Simulation summary

## C2H8CdI2N4O2 [P21/c]
HSE06+D3 results
average distance from the O site to its first coordination shell: 1.270 Å

## monoclinic H3PO4 [Cm]
r2SCAN+D3(BJ) results
average distance from the O site to its first coordination shell: 1.108 Å

## monoclinic C3HClO3 [P21/c]
r2SCAN+D3(BJ) results
average distance from the O site to its first coordination shell: 1.336 Å

## monoclinic BaPd2O4 [P21/m]
HSE06 results
average distance from the O site to its first coordination shell: 1.909 Å

## monoclinic Y5O7 [C2/m]
r2SCAN results
average distance from the O site to its first coordination shell: 2.345 Å

## monoclinic Sn4O5 [C2/m]
PBEsol results
average distance from the O site to its first coordination shell: 2.339 Å

## KMgCuO2 [P2/c]
PBEsol results
average distance from the O site to its first coordination shell: 1.833 Å